First-principles data

AlCo2YCa [Imm2]
functional: MACE-MPA-0 (machine-learned potential)
lowest ω_opt(Γ) (< 0 if imaginary): 116.1 cm⁻¹

ZnHg5S2Te4 [P3m1]
functional: DFT-PBEsol
lowest ω_opt(Γ) (< 0 if imaginary): 14.00 cm⁻¹

In5CuNi4 [P3m1]
functional: PET-OMat-S (machine-learned potential)
lowest ω_opt(Γ) (< 0 if imaginary): 12.89 cm⁻¹

NiPtIr2 [Cmcm]
functional: DFT-PBEsol
lowest ω_opt(Γ) (< 0 if imaginary): 96.84 cm⁻¹

Pb5CdS2Se4 [P1]
functional: PET-MAD-S 1.6 (machine-learned potential)
lowest ω_opt(Γ) (< 0 if imaginary): 35.66 cm⁻¹

Co6NiTa2Sn2 [P3m1]
functional: MACE-MPA-0 (machine-learned potential)
lowest ω_opt(Γ) (< 0 if imaginary): 50.33 cm⁻¹

Sn4CoNi [I422]
functional: PET-OMat-S (machine-learned potential)
lowest ω_opt(Γ) (< 0 if imaginary): 93.25 cm⁻¹

AuCaAs [P4/nmm]
functional: PET-OMAD-S (machine-learned potential)
lowest ω_opt(Γ) (< 0 if imaginary): 32.28 cm⁻¹

LaNi2TaO6 [R3]
functional: DFT-PBEsol
lowest ω_opt(Γ) (< 0 if imaginary): 113.0 cm⁻¹

AlB6Sb7 [R3]
functional: PET-OMat-S (machine-learned potential)
lowest ω_opt(Γ) (< 0 if imaginary): 106.1 cm⁻¹

BiLuSr2O6 [C2/m]
functional: DFT-PBEsol
lowest ω_opt(Γ) (< 0 if imaginary): 66.30 cm⁻¹
mean electronic dielectric constant ε∞: 4.961
orientationally averaged refractive index in the long-wavelength limit: 2.227

V2TiZr2N5 [R3m]
functional: MACE-MPA-0 (machine-learned potential)
lowest ω_opt(Γ) (< 0 if imaginary): 86.76 cm⁻¹

TaHf2Si2Ge [Cmmm]
functional: PET-MAD-S 1.6 (machine-learned potential)
lowest ω_opt(Γ) (< 0 if imaginary): -56.71 cm⁻¹

Ga4BNP4 [R3m]
functional: MACE-MPA-0 (machine-learned potential)
lowest ω_opt(Γ) (< 0 if imaginary): 53.92 cm⁻¹

ordered Ge1.5Si0.5C [Cm]
functional: PET-OMat-S (machine-learned potential)
lowest ω_opt(Γ) (< 0 if imaginary): 125.7 cm⁻¹

PbCdCu2S3Te [Cm]
functional: DFT (r2SCAN)
lowest ω_opt(Γ) (< 0 if imaginary): 53.98 cm⁻¹